Calculated properties

monoclinic MgPtI4 (space group No. 14) was studied in optB86b-vdW, where its atomic volume equals 32.9 Å^3/atom. CuAl2PN4 (space group I-4) was studied in r²SCANh, where its atomic volume equals 9.9 Å^3/atom.